Simulation summary

Crystal; Case; Functional; Remark; Result
amorphous In-Ga-Zn oxide (In:Ga:Zn = 1:3:2); "O atom (neighbours Ga at 1.93 Å (which has 4 O), Ga at 1.93 Å (4 O), Zn at 1.99 Å (4 O), Zn at 2.16 Å (4 O); 1.76 Å from the defect) at an O vacancy (charge +2; the missing O was bonded to 1 In, 1 Ga and 2 Zn; nearest metals Ga at 2.0 Å, Zn at 2.1 Å, Zn at 2.5 Å, In at 2.7 Å and Ga at 3.5 Å)"; r2SCAN with a full core hole; "such values missed their lab check; a learned potential made the glass; includes a lasting rearrangement of the glass"; "change in oxygen K-edge X-ray absorption onset energy from that of the same atom without the defect 0.45 eV; change in oxygen K-edge X-ray absorption centroid energy from that of the same atom without the defect -0.12 eV"
a-GaZnO (Ga:Zn = 1:5); "O atom (neighbours Zn at 1.83 Å (which has 3 O), Zn at 1.89 Å (5 O), Zn at 1.94 Å (4 O); 3.22 Å from the defect) at an O vacancy (charge +2; the missing O was bonded to 4 Zn; nearest metals Zn at 2.3 Å, Zn at 2.7 Å, Zn at 2.8 Å, Zn at 3.4 Å and Zn at 3.7 Å)"; r2SCAN with half a core hole; "such values missed their lab check; a learned potential made the glass"; "change in oxygen K-edge X-ray absorption onset energy from that of the same atom without the defect -0.75 eV; change in oxygen K-edge X-ray absorption centroid energy from that of the same atom without the defect -0.25 eV"
amorphous InGaZnO4 of low density (5.24 g/cm³); "O atom (of a hydroxyl; neighbours Ga at 1.88 Å (which has 4 O), Zn at 2.17 Å (4 O); H at 0.972 Å; 0.97 Å from the defect) at interstitial H (charge +1; as a hydroxyl; nearest metals Ga at 2.4 Å, Zn at 2.7 Å, Zn at 2.9 Å, Zn at 2.9 Å and Ga at 3.1 Å)"; r2SCAN with a full core hole; "such values missed their lab check; a learned potential made the glass"; "change in oxygen K-edge X-ray absorption onset energy from that of the same atom without the defect 1.53 eV; change in oxygen K-edge X-ray absorption centroid energy from that of the same atom without the defect 0.48 eV"
amorphous In-Ga-Zn-O (In:Ga:Zn = 3:1:2); "O atom (neighbours Zn at 1.93 Å (which has 4 O), Zn at 2.11 Å (4 O), In at 2.18 Å (5 O), In at 2.33 Å (5 O); 2.49 Å from the defect) at an O vacancy (charge +2; the missing O was bonded to 1 In and 3 Zn; nearest metals Zn at 2.2 Å, In at 2.3 Å, Zn at 2.5 Å, Zn at 2.5 Å and Zn at 3.4 Å)"; r2SCAN with half a core hole; "such values missed their lab check; a learned potential made the glass"; "change in oxygen K-edge X-ray absorption onset energy from that of the same atom without the defect 0.21 eV; change in oxygen K-edge X-ray absorption centroid energy from that of the same atom without the defect 0.04 eV"
amorphous In-Zn oxide (In:Zn = 2:1); "O atom (of a hydroxyl; neighbours Zn at 1.99 Å (which has 4 O), In at 2.15 Å (5 O), Zn at 2.32 Å (5 O); H at 0.987 Å; 0.99 Å from the defect) at interstitial H (charge +1; as a hydroxyl; nearest metals Zn at 2.3 Å, Zn at 2.4 Å, In at 2.7 Å, Zn at 2.9 Å and In at 2.9 Å)"; r2SCAN with a full core hole; "such values missed their lab check; a learned potential made the glass"; "change in oxygen K-edge X-ray absorption onset energy from that of the same atom without the defect 2.09 eV; change in oxygen K-edge X-ray absorption centroid energy from that of the same atom without the defect 0.92 eV"
amorphous Ga-Zn oxide (Ga:Zn = 5:1); "O atom (neighbours Ga at 1.85 Å (which has 4 O), Ga at 1.90 Å (4 O), Ga at 1.94 Å (3 O); 2.88 Å from the defect) at an O vacancy (charge 0; the missing O was bonded to 2 Ga and 1 Zn; nearest metals Ga at 1.6 Å, Ga at 1.7 Å, Zn at 2.6 Å, Ga at 3.0 Å and Ga at 3.3 Å)"; LAK with a full core hole on r2SCAN geometries; "such values missed their lab check; a learned potential made the glass"; "change in oxygen K-edge X-ray absorption onset energy from that of the same atom without the defect -0.33 eV; change in oxygen K-edge X-ray absorption centroid energy from that of the same atom without the defect 0.03 eV"
amorphous In-Ga-Zn oxide (In:Ga:Zn = 3:1:1); "O atom (of a hydroxyl; neighbours In at 2.17 Å (which has 5 O), In at 2.37 Å (6 O), In at 2.55 Å (6 O); H at 0.993 Å; 0.99 Å from the defect) at interstitial H (charge +1; as a hydroxyl; nearest metals In at 2.4 Å, Zn at 2.6 Å, In at 2.6 Å, In at 2.9 Å and Ga at 3.0 Å)"; LAK with a full core hole on r2SCAN geometries; "such values missed their lab check; a learned potential made the glass"; "change in oxygen K-edge X-ray absorption onset energy from that of the same atom without the defect 2.01 eV; change in oxygen K-edge X-ray absorption centroid energy from that of the same atom without the defect 1.31 eV"
amorphous In-Ga oxide (In:Ga = 1:1); "O atom (neighbours Ga at 1.82 Å (which has 4 O), Ga at 2.08 Å (4 O), In at 2.15 Å (6 O), In at 2.27 Å (6 O); 2.36 Å from the defect) at an O vacancy (charge 0; the missing O was bonded to 1 In and 2 Ga; nearest metals In at 1.5 Å, Ga at 1.8 Å, Ga at 2.5 Å, Ga at 3.0 Å and Ga at 3.6 Å)"; LAK with a full core hole on r2SCAN geometries; "such values missed their lab check; a learned potential made the glass"; "change in oxygen K-edge X-ray absorption onset energy from that of the same atom without the defect -0.62 eV; change in oxygen K-edge X-ray absorption centroid energy from that of the same atom without the defect -0.33 eV"
a-GaZnO (Ga:Zn = 2:1); "O atom (neighbours Ga at 1.83 Å (which has 4 O), Ga at 1.88 Å (5 O), Ga at 1.91 Å (4 O); 3.2 Å from the defect) at an O vacancy (charge 0; the missing O was bonded to 2 Ga and 1 Zn; nearest metals Ga at 1.5 Å, Ga at 1.6 Å, Zn at 3.3 Å, Ga at 3.3 Å and Ga at 3.5 Å)"; LAK with a full core hole on r2SCAN geometries; "such values missed their lab check; a learned potential made the glass"; "change in oxygen K-edge X-ray absorption onset energy from that of the same atom without the defect -0.03 eV; change in oxygen K-edge X-ray absorption centroid energy from that of the same atom without the defect 0.24 eV"
a-InZnO (In:Zn = 1:3); "O atom (neighbours Zn at 1.99 Å (which has 3 O), Zn at 2.06 Å (4 O), In at 2.12 Å (5 O), In at 2.19 Å (6 O); 2.0 Å from the defect) at an O vacancy (charge 0; the missing O was bonded to 3 In and 1 Zn; nearest metals In at 1.8 Å, In at 2.0 Å, Zn at 2.5 Å, In at 2.7 Å and In at 3.5 Å)"; LAK with a full core hole on r2SCAN geometries; "such values missed their lab check; a learned potential made the glass; it may ionize in a larger cell"; "change in oxygen K-edge X-ray absorption onset energy from that of the same atom without the defect -0.31 eV; change in oxygen K-edge X-ray absorption centroid energy from that of the same atom without the defect -0.53 eV"
amorphous In-Ga-Zn-O (In:Ga:Zn = 3:2:1); "O atom (of a hydroxyl; neighbours Ga at 1.93 Å (which has 5 O), In at 2.23 Å (6 O); H at 0.987 Å; 0.99 Å from the defect) at interstitial H (charge +1; as a hydroxyl; nearest metals Ga at 2.4 Å, In at 2.6 Å, Ga at 2.7 Å, Ga at 3.1 Å and Ga at 3.2 Å)"; LAK with a full core hole on r2SCAN geometries; "such values missed their lab check; a learned potential made the glass; includes a lasting rearrangement of the glass"; "change in oxygen K-edge X-ray absorption onset energy from that of the same atom without the defect 2.09 eV; change in oxygen K-edge X-ray absorption centroid energy from that of the same atom without the defect 0.94 eV"
a-InZnO (In:Zn = 5:1); "O atom (of a hydroxyl; neighbours In at 2.18 Å (which has 6 O), In at 2.19 Å (5 O), In at 2.32 Å (6 O); H at 0.983 Å; 0.98 Å from the defect) at interstitial H (charge +1; as a hydroxyl; nearest metals Zn at 2.3 Å, In at 2.4 Å, In at 2.4 Å, In at 2.6 Å and In at 3.7 Å)"; r2SCAN with a full core hole; "such values missed their lab check; a learned potential made the glass"; "change in oxygen K-edge X-ray absorption onset energy from that of the same atom without the defect 2.26 eV; change in oxygen K-edge X-ray absorption centroid energy from that of the same atom without the defect 1.27 eV"
amorphous In-Ga-Zn oxide (In:Ga:Zn = 2:3:1); "O atom (of a hydroxyl; neighbours Ga at 1.87 Å (which has 4 O), Ga at 2.26 Å (5 O), In at 2.32 Å (6 O); H at 0.993 Å; 0.99 Å from the defect) at interstitial H (charge +1; as a hydroxyl; nearest metals Zn at 2.3 Å, Zn at 2.4 Å, Ga at 2.4 Å, Ga at 2.5 Å and In at 3.0 Å)"; LAK with a full core hole on r2SCAN geometries; "such values missed their lab check; a learned potential made the glass"; "change in oxygen K-edge X-ray absorption onset energy from that of the same atom without the defect 1.88 eV; change in oxygen K-edge X-ray absorption centroid energy from that of the same atom without the defect 1.14 eV"
amorphous In-Ga-Zn-O (In:Ga:Zn = 5:1:6); "O atom (of a hydroxyl; neighbours In at 2.24 Å (which has 6 O), In at 2.25 Å (5 O), Zn at 2.27 Å (5 O); H at 0.970 Å; 0.97 Å from the defect) at interstitial H (charge +1; as a hydroxyl; nearest metals In at 2.6 Å, In at 2.6 Å, Zn at 2.7 Å, Zn at 2.7 Å and In at 3.0 Å)"; LAK with a full core hole on r2SCAN geometries; "such values missed their lab check; a learned potential made the glass"; "change in oxygen K-edge X-ray absorption onset energy from that of the same atom without the defect 1.98 eV; change in oxygen K-edge X-ray absorption centroid energy from that of the same atom without the defect 0.81 eV"
amorphous In-Ga-Zn-O (In:Ga:Zn = 4:1:1); O atom (of those within 4 Å) whose 1s level changes most at an O vacancy (charge +2); r2SCAN with half a core hole; "such values missed their lab check; a learned potential made the glass; some sites include a lasting rearrangement of the glass"; "mean change in the O K-edge absorption threshold of each atom on introducing the defect, over the 5 O atoms bonded to 3 In -0.23 eV; mean change in the O K-edge absorption threshold of each atom on introducing the defect, over the 6 O atoms bonded to 4 In -0.21 eV; shift of the O K-edge absorption onset relative to the same atom without the defect, mean over the 4 sites bonded to 1 In, 1 Ga and 1 Zn -0.32 eV; first-moment (centroid) shift ΔE of the O K-edge absorption versus the same atom in the defect-free host, mean for 31 sites -0.19 eV; shift in the centre of gravity of the O K-edge absorption with respect to the same atom in the absence of the defect, minimum across 31 sites -0.76 eV; maximum signed shift among 31 sites of the O K-edge NEXAFS centroid from that of the same atom in the defect-free cell 0.80 eV"